{"compound": "Bi2GaO9TiV", "space_group": "Cm", "system": "element: V", "method": "r2SCAN, with a core hole", "mean V 2p3/2 binding energy with a core hole [eV]": 514.74, "range of the V 2p3/2 binding energies over the sites [eV]": 0.00}